Calculated properties

mTASK gives Zn$_6$SSe$_4$Te (P3m1, no. 156) an effective mass of electrons of 0.19 m_0.

DFT (PBEsol) gives KNaLiSb (R3m, no. 160) (remark: doubtful: the gap is so narrow that the bands may be inverted) an effective mass of electrons of 0.09 m_0.

DFT (PBEsol) predicts that BaMg$_5$P$_4$ (P$\bar{3}$m1, no. 164) has an effective mass of electrons of 0.41 m_0.

DFT-LDA gives Ag$_2$HfSe$_3$ (Imm2, no. 44) (remark: doubtful) an effective mass of electrons of 0.26 m_0.

rSCAN gives Rb$_2$H$_2$SSe (Pm, no. 6) an effective mass of electrons of 0.38 m_0.

GLLB-SC predicts that HgZn$_2$CdTe$_4$ (Pm, no. 6) has an effective mass of electrons of 0.06 m_0.

AM05 gives Mg4ZnO5 (R-3m) an effective mass of electrons of 0.34 m_0.

HSEsol+SOC gives Cd$_3$HgS$_2$Se$_2$ (Pmm2, no. 25) an effective mass of electrons of 0.10 m_0.

DFT (PBEsol) predicts that Ba$_4$Hf$_3$O$_{10}$ (I4/mmm, no. 139) has an effective mass of electrons of 0.49 m_0.

DFT (PBEsol) predicts that KLi$_2$PO$_3$S (Cm, no. 8) has an effective mass of electrons of 0.48 m_0.

r2SCAN meta-GGA predicts that Cs2Hg2Br2I3Cl (Pm) has an effective mass of electrons of 0.64 m_0.

r2SCAN meta-GGA predicts that LiAgPb2I6 (R3) has an effective mass of electrons of 0.67 m_0.

r2SCAN meta-GGA predicts that Al3InO4 (Amm2) has an effective mass of electrons of 0.94 m_0.

PBEsol+U gives LiAgMoO$_4$ (I$\bar{4}$, no. 82) an effective mass of electrons of 0.85 m_0.

DFT-LDA predicts that MnScAlS$_2$Se$_2$ (P1, no. 1) has an effective mass of electrons of 1.08 m_0.

DFT (PBEsol) predicts that AgCd2AlS4 (I-42m) has an effective mass of electrons of 0.16 m_0.

EV93 predicts that Th4N4I3Br (I4mm) has an effective mass of electrons of 0.97 m_0.

BLYP gives Al$_3$NPAs (Imm2, no. 44) an effective mass of electrons of 0.14 m_0.

r²SCAN+D3(BJ) predicts that Fr2Ga2Sb2O (C2/m) has an effective mass of electrons of 0.22 m_0.

DFT (PBEsol) gives InGaAlN$_3$ (P6$_3$mc, no. 186) an effective mass of electrons of 0.14 m_0.

r²SCAN+D3(BJ) predicts that CdAt2 (P42/nmc) has an effective mass of electrons of 0.17 m_0.

r2SCAN meta-GGA predicts that Sn3PtS3Se5 (P3m1) has an effective mass of electrons of 0.50 m_0.

rMS-RPBEl gives In$_2$Ga$_2$SSe$_3$ (Cm, no. 8) an effective mass of electrons of 0.18 m_0.

optB86b-vdW predicts that Cd2Nb2S7 (C2/m) has an effective mass of electrons of 0.35 m_0.

MS1 gives RaGa2Br6 (R3) an effective mass of electrons of 1.43 m_0.

HSE06 hybrid DFT gives SrAl$_2$Ge$_2$O$_8$ (P$\bar{3}$, no. 147) an effective mass of electrons of 0.44 m_0.

AM05 gives Cd3Mg3S2Se4 (P3m1) an effective mass of electrons of 0.15 m_0.

r2SCAN meta-GGA predicts that Na$_2$GaI$_3$ (Immm, no. 71) (remark: doubtful) has an effective mass of electrons of 0.34 m_0.

r2SCAN meta-GGA gives ScTaO4 (I41md) an effective mass of electrons of 0.95 m_0.

DFT (PBEsol) gives LiYPtSi (F$\bar{4}$3m, no. 216) an effective mass of electrons of 0.51 m_0.

optB88-vdW predicts that HgIn$_2$PbBr$_4$ (C2/m, no. 12) has an effective mass of electrons of 0.33 m_0.

DFT (PBEsol) predicts that HgTl$_2$SnI$_4$ (C2/m, no. 12) has an effective mass of electrons of 0.26 m_0.